Calculated properties

## tetragonal Rh4IrSr2Sb3 (P-4m2, #115)
HISS results
DOS within ~0.4 eV of E_F: 0.466 states/eV per atom

## orthorhombic AlZn2Rh3 (Cmmm, #65), Vac_Zn^{0} (site 3 of 3), 36-atom host supercell
PBEsol results
DOS within ~0.4 eV of E_F: 0.585 states/eV per atom

## (11-20) trigonal Ru3Nb2Ti surface (P-3m1, #164), d_slab = 8.8 Å
r2SCAN results
surface energy σ: 2.08 J/m^2

## rhombohedral Pb3MgS4 (R-3m, #166), Vac_S^{0} (next to 6 Pb), pure-element reservoirs, 32-atom supercell
PET-OMat-S (machine-learned potential) results
formation energy E_f: 2.15 eV

## MgHfZrPd (P4mm), (110) surface, 13.8 Å film
PBEsol results
work function: 3.92 eV

## (100) tetragonal NiRuMo2 surface (I4/mmm, #139), d_slab = 3.8 Å
HISS results
remark: doubtful
DOS within ~0.2 eV of E_F: 0.650 states/eV per atom

## Ti3Nb3Ge2Si (P-62m), (10-10) surface, 17.7 Å film
PBEsol results
DOS within ~0.2 eV of E_F: 0.682 states/eV per atom

## Mg6VFeO8 (P4/mmm), neutral V-on-Mg antisite (site 3 of 3), 32-atom cell
r2SCAN results
mean radial shift ⟨Δr⟩ of the defect's first neighbours (negative if inward): 0.035 Å
displacement d_max of the most displaced host atom: 0.057 Å

## (10-10) hexagonal GaNi2Ca surface (P63/mmc, #194), d_slab = 7.1 Å
vdW-DF3-opt1 results
remark: doubtful: it includes the strain energy of another functional's geometry
surface energy σ: 1.71 J/m^2

## wurtzite CdTe, Zr_Cd, 1 out of 18
HSE06 results
remark: doubtful
total spin moment per cell: 2 Bohr magnetons

## orthorhombic ordered Ta0.5Nb0.5Ru2Co (Pmm2, #25), Co_Ta^{0}, 32-atom host supercell
PBEsol results
DOS within ~0.4 eV of E_F: 1.156 states/eV per atom
spin polarisation in the vicinity of the Fermi level: 0.11 %
total spin moment per cell: 1.148 Bohr magnetons
largest single-site spin moment (m_max): 0.831 Bohr magnetons

## Sc2CoSi2 (P4/mbm), (100) surface, 9.1 Å film
HSE06 results
theoretical band gap E_g: 0.00 eV

## rhombohedral Zn2Si33C35 (R3, #146), pair in the far arrangement
r2SCAN results
remark: doubtful: the moment doesn't fit the electron count, so bands are partly filled on this k-mesh
total spin moment per cell: 3.853 Bohr magnetons
largest single-site spin moment (m_max): 0.235 Bohr magnetons

## (100) tetragonal Tl2MgSiTe4 surface (I-42m, #121), d_slab = 16.7 Å
HSE06 results
surface energy σ: 0.13 J/m^2

## (010) wolframite-type NbScO4 surface (P2/c, #13), d_slab = 5.7 Å
r²SCAN+D3(BJ)-ATM results
E_vac − E_VBM: 8.11 eV

## (0001) trigonal AlFe2 surface (P-3m1, #164), d_slab = 7.6 Å
LDA results
DOS within ~0.2 eV of E_F: 0.788 states/eV per atom
spin polarisation in the vicinity of the Fermi level: -29.20 %
largest single-site spin moment (m_max): 2.187 Bohr magnetons
E_MAE (easy axis > 0): -0.072 meV atom⁻¹
areal magnetocrystalline anisotropy energy density of the film (easy axis positive): -0.771 mJ/m²
orbital magnetic moment of the most magnetic element: 0.052 Bohr magnetons